Simulation summary

At the HSE06 on r2SCAN geometries level, an O atom (neighbours Ga at 1.89 Å (which has 4 O), Ga at 1.95 Å (3 O), In at 2.16 Å (5 O), In at 2.28 Å (7 O); 3.01 Å from the defect) at an O vacancy holding one H (charge 0; as H on metal; the missing O was bonded to 2 Ga; nearest metals Ga at 1.6 Å, Ga at 1.9 Å, Ga at 2.6 Å, In at 3.2 Å and Ga at 3.5 Å) in amorphous InGaO_x (In/Ga = 1/2) (remark: not checked against measurements; a learned potential made the glass; it may ionize in a larger cell; this form is never the stable one in HSE06) shows a ¹⁷O isotropic hfcc of -69.6 MHz, a principal ¹⁷O HFCC (smallest in magnitude) of -63.1 MHz, an intermediate-magnitude principal value of the ¹⁷O hyperfine tensor of -63.3 MHz and a largest-magnitude principal value of the ¹⁷O hyperfine tensor of -82.5 MHz.

At the rev-vdW-DF2 level, CoH(PF3)4 adsorbed on Si-terminated CoSi2(111) (remark: this method missed its lab check) shows an E_ads (negative if bound) of -0.55 eV and a formation energy relative to Co(s), HF(g), PH3(g) and H2(g) of -8.25 eV.

According to ωB97M-V//ωB97X-D3(BJ), the gas-phase dissociation SiH3Br⁺ → SiH3⁺ + Br (remark: not checked against measurements) has a dissociation energy at 0 K of 1.41 eV.

According to DFT-r2SCAN, Ir(i) in m-HfO2 (charge +1, atom: O with 1 Ir at 2.06 Å and 3 Hf at 2.11 to 2.24 Å, 2.1 Å from the defect) has a QTAIM atomic charge of O in the ground state of -1.22 e and a Bader charge difference Δq of O (defective minus pristine crystal) of 0.07 e.

At the ωB97M-V//r2SCAN+rVV10 level, the reaction O-H* + MoO2Cl2 → O-MoO2Cl* + HCl (first ligand exchange) on AlN(10-10), with one OH on each top Al and one H on each top N (0.93 nm² cell) (remark: not checked against measurements) shows a precursor-state adsorption energy before reaction (negative = bound) of -1.72 eV, a reaction energy ΔE, separated reactants → separated products of -0.51 eV, a best-site reaction energy including product desorption, from separated reactants to separated products (best of the sites found) of -0.57 eV, a reaction energy ΔE, separated reactants → adsorbed products (before desorption) of -0.78 eV and a desorption energy E_des (gaseous product) of 0.28 eV.

According to B3LYP-D4/C-PCM with no outer waters, the [Au(C5H7O2)(H2O)3]²⁺ complex in water (square planar, singlet, ligand bound by 1 C; ligand, in any protonation state: acetylacetonate) (remark: a structure keeps a stray imaginary mode) has an Au–C(ligand) bond length of 2.083 angstrom, a d_min(Au–OH2) of 2.017 angstrom and an Au–H2O bond length (max) of 2.172 angstrom.

At the transition-state theory on optB88-vdW//r2SCAN+rVV10 level, bis(ethylcyclopentadienyl)ruthenium adsorbed on a full inhibitor layer of CF3COOH (bound by CF3COOH → C2O2F3* + ½ H2; 6.1 per nm²), less one molecule per cell, on bare Cu(111) (1.48 nm² cell) (remark: not checked against measurements; the adsorbed precursor is ionized, so this holds only at about one per cell; with estimated vibrations) shows an Arrhenius E_des for intact molecular desorption at 250 °C of 1.28 eV, a log10 k_des (k_des in s⁻¹) for desorption of the intact molecule at 150 °C of 2.9, a log10 k_des (k_des in s⁻¹) for desorption of the intact molecule at 250 °C of 5.9 and a log10 k_des (k_des in s⁻¹) for desorption of the intact molecule at 350 °C of 7.9.

At the PBE0-D3(BJ) level, gaseous RuOF3 shows a molecular dipole of 2.30 D, an E_HOMO of -8.81 eV, a theoretical HOMO-LUMO gap (E_LUMO − E_HOMO) of 3.73 eV, a zero-point energy of 24.0 kJ/mol and a S°(298 K) of 344 J/(mol K).

According to r2SCAN on r2SCAN+rVV10 geometries, a C atom (bonded to 3 F and C) of intact adsorbed CF3COOH on bare Ru(0001) (coverage 0.99 per nm²) has an atoms-in-molecules (AIM) charge on C in the ground state of 1.83 e, a Bader charge of C with the core hole (hole charge included) of 0.87 e and a change in adsorbate Bader electron population from the ground state to the core-hole state (overestimates electron transfer) of 0.56.

According to rev-vdW-DF2//r2SCAN+rVV10, the reaction butanal → C4H7O* + H* (as an enolate) on amorphous Al2O3 with 7.2 OH per nm² (1.11 nm² cell) (remark: r2SCAN+rVV10 missed its lab check on barriers; one patch of a glass that a learned potential made; the slab has a lower form) has a TS energy relative to separated reactants of -0.06 eV.

According to r2SCAN molecular dynamics, one impact of a neutral 6.8 eV Xe atom on bare Pt(111) (incident at 45° from the normal, on a line that passes 1.61 Å from Pt at the top and 1.20 Å from Pt at the top, slab at 0 K, depths below the host's highest atom, negative above it) (remark: one trajectory, not a mean) has a projectile depth at 1.3 fs of -4.27 angstrom, a projectile depth at 24 fs of -3.76 angstrom, a projectile depth at 44.4 fs of -3.30 angstrom, a projectile depth at 64.8 fs of -2.83 angstrom, a projectile depth at 85.6 fs of -2.39 angstrom and a projectile depth at 103.6 fs of -2.08 angstrom.

At the ωB97M-V/C-PCM//B3LYP-D4 level, Si nitride Si-N bond cleavage by F⁻ (Si(NH2)(OH)2-NHSiH3 cluster, water as solvent) (3 added explicit waters, c(etchant) = 1 mol/L, along the associative path) (remark: this method missed its lab check) shows a G(INT3, adduct) − G(separated reactants) at 25 °C of 44.8 kJ/mol and a relative Gibbs energy of the post-reaction complex (25 °C, separated reactants as zero) of 3.3 kJ/mol.